First-principles data

Compound & Space group & Case & Method & Electronic density of states near the Fermi level (within about 0.4 eV) [states/eV per atom] \\
\hline
LaRuPd2Al4 & R-3m & neutral La vacancy, 32-atom cell & DFT (PBEsol) & 0.400 \\
Mg4Au3 & Fmmm, orthorhombic & - & r2SCAN meta-GGA & 0.300 \\
Pt4Mo & I4/mmm, tetragonal & Ag_Pt (next to 12 Pt), with 5% silver & HSE06 hybrid DFT & 0.669 \\
β-YbLaS3 & - & Ca_La, substitution level 1/6 & HSE06 hybrid DFT & 0.556 \\